r²SCAN+rVV10 predicts that a wurtzite-phase Ga0.67Sc0.33N (0001) layer between two grounded Re (0001) contacts (8 cation planes thick, ordered alloy with zigzag chains of the rarer cation, hcp Re strained to fit the film, single domain, at the interface that the polarization points toward) (remark: not checked against measurements; an interface reacted) has an areal density of Sc(film)–Re(electrode) contacts of 17.6 per nm², a shortest distance from a film scandium atom to an electrode rhenium atom of 2.68 Å, a mean contact distance between the film's scandium and the electrode's rhenium atoms of 3.54 Å, an areal density of Ga(film)–Re(electrode) contacts of 21.1 per nm², a shortest distance from a film gallium atom to an electrode rhenium atom of 2.82 Å and a mean contact distance between the film's gallium and the electrode's rhenium atoms of 2.88 Å.